Simulation summary

[HSE06 ΔSCF on r²SCAN+rVV10 geometries] bare monoclinic ZrO2(-111), surface O atom (bonded to 2 Zr, and to Ta of the adsorbate; 0.1 Å above the adsorbate-free surface's top heavy atom) beside reacted Ta(NtBu)(NEt2)3 (split into C12H29N3Ta (on O and Zr) and C4H10N (on Zr)), coverage 0.56 per nm² (remark: its lab check passed, but had no case like this; other products may be lower): BE(O 1s) relative to E_vac of the surface prior to adsorption (single-line experimental calibration) = 536.03 eV, ΔBE(O 1s) vs. the substrate peak = 0.85 eV
[r²SCAN ΔSCF on r²SCAN+rVV10 geometries] hydroxylated anatase TiO2(001), with 4.7 terminal OH per nm², surface Ti atom (bonded to 5 O, and to N of the adsorbate; 1.6 Å below the adsorbate-free surface's top heavy atom) beside intact adsorbed aniline, coverage 0.78 per nm² (remark: the real surface's full reconstruction is left out; less sure for a transition metal in a compound): Ti 2p3/2 BE shift from the substrate line (initial-state part only) = -0.24 eV
[HISS] Si dangling bond (backed by two Si and one Ge) with added OH near the interface of HfO2/SiO2 on Si0.5Ge0.5(001) strained to Si, 0.6 Å deep in Si0.5Ge0.5, from interface 1 at its top (001) face bordering SiO2 (remark: one site in one model; shallow levels aren't counted; a lower structure may be missing; its depth differs with its charge): thermodynamically stable charge state for all Fermi levels in the Si0.5Ge0.5 gap = 0.00 e
[rev-vdW-DF2] a 5-atom Sn cluster on monolayer WS2, lowest form found, unreacted with the surface (remark: the same calculation in r2SCAN+rVV10 missed its lab check; the program warned about an electronic state): mean adsorption energy per atom relative to free atoms (positive = exothermic) = 2.63 eV
[DFT-r2SCAN] aluminum-doped Hf0.25Zr0.75O2 in the polar Pca2_1 phase, Al on 6.25% of cation sites with compensating V_O on 1.56% of O sites, zero stress, single Zr23Hf7Al2O63 SQS, homogeneous polarization switching via Pbcm, O ions crossing the cation planes (remark: the same calculation in r2SCAN+rVV10 missed its lab check; real films switch at far lower fields): intrinsic coercive field for forward switching, from the steepest slope of the energy path = 17.6 MV/cm, backward intrinsic coercive field (maximum-slope estimate from the switching path) = 14.1 MV/cm
[ωB97X-D3(BJ)] entrance-channel complex of the protolysis Ti(CH3)Cl3(g) + (CH3)2NNH2(g) → Ti(CH3N(CH3)NH)Cl3(g) + CH4(g), total electron spin 0: r(H–C) for the bond made in the reaction = 3.38 Å, MBO of the H–C bond that forms in the reaction = 0.00
[DD-r²SCAN] o-hafnium oxide (#29), La replacing Hf, total spin moment of 2 μB in the +1 charge state and 1 μB in the 0 charge state, with a metastable structure in the 0 charge state (remark: the same atoms are lower as another defect; from an extrapolated curve; such barriers missed their lab check, and real ones can be far lower): height of the crossing point above the initial-state minimum in the configuration coordinate diagram, hole capture at q = 0 = 0.00 eV, Marcus activation energy for hole capture by the defect in charge state 0 = 0.02 eV
[ωB97M-V/SMD//B3LYP-D4] aqueous cleavage of the Si-N bond of SiCl(OH)2-NHSiH3 (a cluster model of nitride with leftover Cl) by water (helped by NH3), extra explicit waters: 3, etchant: 1 M, mechanism: associative (remark: this method missed its lab check; ωB97M-V's Si-N barriers are far below those from measured etch rates): ΔG‡ at 25 °C (maximum rise in G from the reactants or any prior minimum) = 65.0 kJ/mol, log10 k (Eyring, per bond, k in s⁻¹, 25 °C, 1 M etchant) = 1.4, log_10 of the per-bond second-order Eyring rate constant (M⁻¹ s⁻¹) at 25 °C in the dilute limit = 1.4
[HSE06 ΔSCF on r²SCAN geometries] amorphous In-Ga-Zn-O (In:Ga:Zn = 1:1:4), In atom (with a share of the trapped electrons; neighbours O at 2.07, 2.18, 2.41, 2.46 and 2.55 Å; nearest metal In at 2.94 Å; 3.82 Å from the defect) at interstitial H (charge -1; as a hydroxyl; nearest metals Zn at 2.5 Å, Zn at 2.5 Å, Zn at 2.5 Å, Zn at 2.8 Å and Ga at 3.2 Å) (remark: not checked against measurements; a learned potential made the glass; it may ionize in a larger cell; metals trap two of the electrons, and in HSE06 such forms are almost never as stable as charge +1; without the cell's charged background, about 0.2 eV higher per unit of positive charge): XPS chemical shift ΔEb of the In 3d level relative to its mean in the defect-free film = -0.76 eV
[rev-vdW-DF2] CH3CHI adsorbed on the (0001) surface of Ru precovered with 3.1 Me-amd per nm², 1.59 nm² cell, Me-amd: N,N'-dimethylacetamidinate (remark: this method missed its lab check on clean surfaces): energy of formation from CH4(g), HI(g) and H2(g) = 2.62 eV
[HSE06 ΔSCF on r²SCAN+rVV10 geometries] Si(110), with one H on each top Si atom, F atom (bonded to Si of the surface; one of 3 alike) of reacted ClF3 (split into Cl (on Si) and 3 × F (on Si)), coverage 0.80 per nm² (remark: not checked against measurements; other products may be lower): core-level F 1s binding-energy shift relative to F bonded to Cl in gaseous ClF3, a mean over 3 such atoms = -1.96 eV
[DFT-r2SCAN] BAs (F-43m), C on As's site at the As core of the 90° Shockley partial, Burgers vector 1/6⟨112⟩, line along ⟨110⟩, glide plane (111), core structure: glide set, with the double-period reconstruction, one defect per 13.5 Å of line (remark: this method missed its lab check in Si; the clean dislocation would itself be charged; includes the potential of a charged line, which depends on the cell): dislocation binding energy of the defect with charge -1, positive if attractive = 1.25 eV
[rev-vdW-DF2] Si3H8* ⟶ SiH3SiH2* + SiH3* on Co/Si-terminated CoSi(100) with a Cp areal density of 1.9 per nm², A = 1.56 nm² (remark: this method missed its lab check on clean surfaces' barriers; the clean surface's cell may differ in width): difference in gas-referenced transition-state energy between the covered and clean surfaces (covered − clean) = 0.36 eV
[PW6B95-D3(BJ)//ωB97X-D3(BJ)] the gas-phase protolysis WH3(O)F + H2 → WH4(O) + HF (remark: the same calculation in ωB97M-V missed its lab check on transition metals' reaction enthalpies): 298 K reaction enthalpy = 188.0 kJ/mol
[DFT-HSE06] 4H-silicon carbide, C–N complex (C_{Si}–N_{C}), most stable geometry for each charge state (remark: not checked against measurements): CTL (0/-1) referenced to the valence band edge, cell volume changed hydrostatically by -1.5% = 2.807 eV, CTL (0/-1) referenced to the valence band edge, cell volume changed hydrostatically by +1.5% = 2.789 eV, (0/-1) charge transition level above the VBM at -2% biaxial strain in the (001) plane = 2.732 eV, (0/-1) charge transition level above the VBM at +2% biaxial strain in the (001) plane = 2.667 eV, (0/-1) charge transition level above the VBM at -1% strain under uniaxial stress along [100], most favorable defect orientation = 2.725 eV, (0/-1) charge transition level above the VBM at +1% strain under uniaxial stress along [100], most favorable defect orientation = 2.750 eV
[rev-vdW-DF2 on r²SCAN+rVV10 geometries] a-Si:H with 10 at.% H (H12Si108 model), reaction Si-Si + HCl → Si-Cl + H-Si of one molecule with one Si-Si bond, chosen typical bond 2.29 Å, attacked Si 1×H + 3×Si, leaving Si 4×Si at 103°, 113°, 123° to the bond (remark: barely checked against measurements; a learned potential made the glass; probably about 0.2 eV too low, to judge by coupled cluster on molecules; the attacked bond doesn't fully break): energy barrier relative to the most stable pre-reaction complex at the bond = 0.09 eV
[DFT-HSE06] monoclinic IGZO (#10), Li–F complex (Li_{Zn}–F_{i}), Ga and Zn ordered in rows, charge -1, spin 1/2, about C1 symmetry, nucleus: O with 1 Ga at 1.86 Å and 2 Zn at 1.98 to 2.03 Å, 2.31 Å from the atom with the most spin: integrated p spin density inside the atomic PAW sphere = 0.192 electrons
[HSE06 on r²SCAN geometries] ordered In0.5Ga0.5As, Ga primary knock-on atom (PKA), CuAu-ordered zinc-blende lattice, recoiling atom coordinated by 4 As, 144-atom supercell at 0 K, launched roughly 3° away from [100] (51° from the nearest bonded neighbour), 1.9 Å impact parameter on the As atom 4.5 Å ahead, one trajectory, recoil energy 17.2 eV (remark: not checked against measurements): stored defect energy after relaxation = 4.96 eV
[RPBE] S at the asymmetric 35.4° grain boundary (1 -4 1)/(-11 -4 5) (Σ27) in L12 Al3Sc, lowest arrangement found, 1.88 solute atoms per nm² (remark: not checked against measurements; the solute changed the boundary's structure; counted from an added atom in the bulk, though it's lower there on a host's site; a lower structure may exist): segregation energy from an interstitial site in bulk Al3Sc (negative if bound) (mean per solute atom) = -3.41 eV
[DFT-HSE06] cation-codoped polar orthorhombic HfO2 containing Ba (3.12% of cation sites) and W (3.12% of cation sites), fully relaxed, single Hf30BaWO64 SQS (remark: not checked against measurements): a = 5.280 Å, unit-cell parameter b = 5.059 Å, cell parameter c = 5.091 Å
[RPBE on rescaled r²SCAN geometries] hexagonal tungsten carbide (#187), N at a vacancy trap on the W sublattice, V_W-trapped N, 5 W/1 C coordination, host C relaxed away from lattice sites, V_W formation counted, referenced to N2(g) and pure W (remark: not checked against measurements): E_sol (no ZPE) = 6.03 eV, impurity solution energy after r2SCAN zero-point correction = 6.06 eV
[r²SCAN molecular dynamics] reconstructed adsorbate-free β-Si3N4(0001), one impact of a neutral 25 eV Ar atom, normal incidence, impact parameters 1.78 Å to N (0.8 Å deep) and 0.46 Å to Si (1.9 Å deep), slab at 0 K, depth measured from the topmost host atom, positive inward (remark: one trajectory, not a mean): potential energy change ΔV at 171 fs along the trajectory = 6.97 eV
[rev-vdW-DF2] bond-breaking step CH3CH2I* → C2H5* + iodine adatom on rhodium (111) with a preadsorbed CO density of 9.9 nm⁻², A = 1.01 nm² (remark: this method missed its lab check on clean surfaces' barriers; any barrier to entering the layer is left out): apparent activation energy relative to the gas-phase reactant = 0.00 eV
[B3LYP-D4/C-PCM] first transition state in the aqueous oxidation of the Si-Si bond of SiH(OH)-SiH2 in the ring SiH(OH)(SiH2)3 (a cluster model of amorphous silicon) by H2O2, 3 further explicit waters, etchant at 1 mol/L, multistep oxidation; at this point: Si-O forms and H transfer: Si(central)–Si(leaving) bond length = 2.381 Å, modulus of the imaginary frequency ωi = 511 1/cm, length of the forming Si–O bond = 1.964 Å, angle between the forming bond and the leaving-group bond = 89 degrees